Q: What does DFT (r2SCAN) give for Na2PtI2Br4 (P-1) (remark: doubtful: it includes the strain energy of another functional's geometry)?
A: The mixing enthalpy with respect to R-3 Na2PtI6 and R-3 Na2PtBr6 is 4.528 meV atom⁻¹.